formula; space group; system; theory; remark; γ_surf [J m-2]
inverse perovskite Sr3GeO; Pnma, No. 62; (100) facet, 14.2 Å thick film; r²SCAN; -; 0.64
PtAg2Cu4; R3m; (11-20) surface, 6.8 Å film; MACE-MPA-0 (machine-learned potential); -; 1.21
NaMoF6; Fm-3m; (001) surface, 4.2 Å film; r2SCAN+rVV10; doubtful: it includes the strain energy of another functional's geometry; 0.09
CaZnAs; C2/m, No. 12; (010) facet, 8.4 Å thick film; DFT-LDA; doubtful: it includes the strain energy of another functional's geometry; 0.80
KTlSe2; I4/mcm, No. 140; (101) facet, 13.2 Å thick film; HSE12s+SOC; doubtful: it includes the strain energy of another functional's geometry; 0.31
CdZn2O3; Cc, No. 9; (010) facet, 10.1 Å thick film; GGA-PBEsol; -; 0.95
Rb2HgO2; I4/mmm, No. 139; (110) facet, 11.6 Å thick film; r2SCAN+D4; -; 0.23
FrLiZnPo2; I-4m2, No. 119; (100) facet, 6.8 Å thick film; r2SCAN+D3(BJ)-ATM; doubtful: it includes the strain energy of another functional's geometry; 0.41
Pd3Cu2; P4/mmm; (001) surface, 9.0 Å film; SevenNet-0 (machine-learned potential); -; 1.38
Ga2AsBi; I-42d; (110) surface, 19.1 Å film; r2SCAN+rVV10+SOC; doubtful: it includes the strain energy of another functional's geometry; 0.66
Ti6C2N; P42/mnm, No. 136; (101) facet, 8.7 Å thick film; HSE12s; doubtful: it includes the strain energy of another functional's geometry; 3.15
Rh5NiIn6; P2/m; (001) surface, 13.7 Å film; HSE; doubtful: it includes the strain energy of another functional's geometry; 1.18